| Compound | Case | Functional | Remark | Manganese-55 quadrupolar coupling constant [MHz] |
|---|---|---|---|---|
| alpha-gallium(III) nitride | Mn–Zn defect pair (Mn_Ga–Zn_Ga), charge +1, spin 1, about Cs symmetry, nucleus: Mn with 4 N at 1.75 to 1.83 Å, part of the defect and with the most spin | PBEsol on HSE06 geometries | not checked against measurements | 7.33 |